Calculated properties

crystal  theory  remark  ΔE_rxn (species adsorbed separately) [eV]
HCOO* dissociation to HCO* + O* at the (0001) surface of ruthenium  rev-vdW-DF2  not checked against measurements  -0.17
*CCHCHCHCCHO + *O → *CCCHCHCCHO + *OH on Mo(111)  RPBE//rev-vdW-DF2  not checked against measurements  -0.17